crystal & system & method & remark & net s spin on the atom (in its PAW sphere) [electrons] \\
\hline
InGaZnO4 quenched into the amorphous state at 3 K ps⁻¹ & H atom (neighbours In at 1.77 Å (which has 3 O), Ga at 1.94 Å (4 O); nearest O at 2.30 and 2.65 Å) at an O vacancy holding one H (charge 0; as H on metal; the missing O was bonded to 3 In; nearest metals In at 2.1 Å, In at 2.1 Å, In at 2.2 Å, Zn at 2.9 Å and Ga at 3.5 Å) & r2SCAN & a learned potential made the glass; it may ionize in a larger cell; this form is never the stable one in HSE06 & 0.028 \\